Simulation summary

crystal & symmetry & theory & result \\
\hline
orthorhombic rubidium titanium selenide Rb2TiSe3 & Cmcm & r²SCAN+rVV10 & density of states effective mass for electrons 2.8 mₑ; effective density of states at the conduction band edge at 300 K 1.2e+20 per cm³; energy offset of the second conduction band from the first 0.63 eV; m_h 0.58 mₑ; valence band DOS mass 1.8 mₑ; effective valence band density of states (300 K) 6.2e+19 per cm³ \\
monoclinic Ac(CN2)Cl & P21/m & r2SCAN & density of states effective mass for electrons 3.2 mₑ; effective density of states at the conduction band edge at 300 K 1.4e+20 per cm³; energy offset of the second conduction band from the first 0.44 eV; m_h 1.4 mₑ; valence band DOS mass 2.5 mₑ; effective valence band density of states (300 K) 1e+20 per cm³ \\
double perovskite Sr2NdTaO6 & - & r2SCAN & density of states effective mass for electrons 0.78 mₑ; effective density of states at the conduction band edge at 300 K 1.7e+19 per cm³; energy offset of the second conduction band from the first 0.10 eV; m_h 5.7 mₑ; valence band DOS mass 12 mₑ; effective valence band density of states (300 K) 1.1e+21 per cm³ \\
trigonal sodium manganese chromium fluoride NaMnCrF6 & P321 & r²SCAN+U & density of states effective mass for electrons 19 mₑ; effective density of states at the conduction band edge at 300 K 2.1e+21 per cm³; gap to the next-higher conduction band in the same spin channel 0.00 eV; absolute energy difference between the majority- and minority-spin conduction band edges 0.19 eV; m_h 22 mₑ; valence band DOS mass 9.8 mₑ \\